Task: estimate the rev-vdW-DF2 result for the neutral Zr vacancy (V(Zr)) (site 2 of 3) in trigonal Zr3Ta2AlC2 (P3m1) (supercell size: 32 atoms).
Answer: average DOS within approximately ±0.4 eV of the Fermi level 0.709 states/eV per atom

Task: estimate the HSE12s result for neutral interstitial H (H(i)) in rhombohedral Y4RuIr2 (R-3m) (supercell size: 28 atoms).
Answer: average DOS within approximately ±0.4 eV of the Fermi level 0.434 states/eV per atom

Q: What does MS-PBEl give for Bi on the Ni site (Bi(Ni)) in tetragonal NiRh2S4 (I41/amd) (1-in-4 replacement)?
A: The average DOS within approximately ±0.4 eV of the Fermi level is 0.495 states/eV per atom.

Task: estimate the vdW-DF3-opt1 result for the neutral In vacancy (V(In)) in tetragonal Mg2TiRh4In (P4/mmm) (supercell size: 32 atoms).
Answer: average DOS within approximately ±0.4 eV of the Fermi level 0.413 states/eV per atom